Crystal & Symmetry & System & Functional & Remark & Result \\
\hline
Co$_{4}$Ni$_{5}$(100) surface & I4/mmm, #139 & 7.4 Å thick film & DFT-LDA & doubtful: it includes the strain energy of another functional's geometry & surface energy per unit area 3.31 J m-2 \\
Mo$_{2}$V$_{2}$S$_{5}$Te$_{3}$ & P3m1, #156 & $\mathrm{Bi_{Te}}$ defect (site 1 of 3), 1-in-9 replacement & rVV10 & - & ΔE$_{sub}$ 0.86 eV \\
MoTe$_{2}$ & P$\bar{6}$m2, #187 & 2D form, 2 ML & r2SCAN+rVV10 & - & energy of cleavage 0.37 J m-2 \\
La$_{3}$Ir$_{2}$ & R$\bar{3}$, #148 & - & TM & - & density of states within about 0.4 eV of the Fermi energy 0.799 states/eV per atom \\